When monoclinic AlB$_3$N$_4$ in Pm, #6 (-1% uniaxial strain along [100]) is calculated with rev-vdW-DF2, the strain-induced change in total energy is 1.015 meV atom⁻¹ and the σ$_{uniaxial}$ (tensile > 0) is -3.958 GPa.